Formula & Case & Functional & Remark & Thermodynamic threshold energy at 0 K [eV] \\
\hline
electron-impact cracking of AsH$_{2}$Br gas to AsHBr⁺ + H + 2e⁻ & - & PBE0-D3(BJ)//ωB97X-D3(BJ) & not checked against measurements & 11.64 \\
gas-phase dissociative ionization e⁻ + Rh(OMe)3 → Rh(OMe)2 + OCH3⁺ (rearranged) + 2 e⁻ & - & ωB97M-V//ωB97X-D3(BJ) & not checked against measurements & 9.20 \\
gas-phase negative ion formation via e⁻ + MoF$_{6}$ → MoF$_{5}$ + F⁻ & - & r²SCAN-D4//ωB97X-D3(BJ) & not checked against measurements & 0.88 \\
the gas-phase dissociative electron attachment e⁻ + SiCl3(OCH2CF3) → SiCl3 + OCH2CF3⁻ & - & r²SCAN-D4//ωB97X-D3(BJ) & not checked against measurements & 2.30 \\
gas-phase dissociative electron attachment e⁻ + VMe3 → VMe2 + CH3⁻ & - & CCSD(T)//ωB97X-D3(BJ) & not checked against measurements & 2.29 \\
gas-phase dissociative electron attachment e⁻ + In(OiPr)3 → In(OiPr)2 + OiPr⁻ & - & B2GP-PLYP-D3(BJ)//ωB97X-D3(BJ) & not checked against measurements & 1.39 \\
gas-phase dissociative electron attachment e⁻ + SiH2(SiMe3) → SiH2 + SiMe3⁻ & - & B2GP-PLYP-D3(BJ)//ωB97X-D3(BJ) & not checked against measurements & 1.82 \\
electron-attachment-induced fragmentation of vapor-phase SiCl$_{2}$(OH)$_{2}$ into SiCl(OH)$_{2}$⁻ and neutral Cl & - & PBE0-D3(BJ)//ωB97X-D3(BJ) & not checked against measurements & 2.92 \\
gas-phase dissociative ionization e⁻ + LaCl3(SMe2) → LaCl2(SMe2) + Cl⁺ + 2 e⁻ & - & B2GP-PLYP-D3(BJ)//ωB97X-D3(BJ) & not checked against measurements & 18.51 \\
gas-phase dissociative electron attachment e⁻ + As(NMe2)3 → As(NMe2)2 + NMe2⁻ & - & B2GP-PLYP-D3(BJ)//ωB97X-D3(BJ) & not checked against measurements & 1.99 \\
electron-impact ion-pair formation from gas-phase VO$_{2}$Br giving VO$_{2}$⁺ and Br⁻ & - & PBE0-D3(BJ)//ωB97X-D3(BJ) & not checked against measurements & 9.05 \\
ionizing collision of an electron with a free C$_{2}$F$_{5}$I molecule producing CF$_{3}$CFI + F⁺ + 2e & parent molecule: pentafluoroiodoethane & B2GP-PLYP-D3(BJ)//ωB97X-D3(BJ) & this method's mean absolute error is over its lab check's limit & 22.13 \\
gas-phase electron-impact dissociative ionization CHF$_{2}$OCH$_{3}$ + e⁻ → CHF$_{2}$O⁺ (rearranged) + CH$_{3}$ + 2e⁻ & parent molecule: difluoromethyl methyl ether & PBE0-D3(BJ)//ωB97X-D3(BJ) & - & 11.13 \\
reaction IrCl₂Br₂(g) + e⁻ → IrClBr₂⁺(g) + Cl(g) + 2e⁻ & - & B2GP-PLYP-D3(BJ)//ωB97X-D3(BJ) & not checked against measurements; a ground state's spin is unsure & 11.43 \\
the gas-phase dissociative electron attachment e⁻ + Mo(NtBu)H2 → MoH2 + NtBu⁻ & - & ωB97M-V//ωB97X-D3(BJ) & not checked against measurements & 4.11 \\
electron-impact cracking of IrO$_{2}$H gas to IrO$_{2}$⁺ + H + 2e⁻ & - & ωB97M-V//ωB97X-D3(BJ) & not checked against measurements & 14.04 \\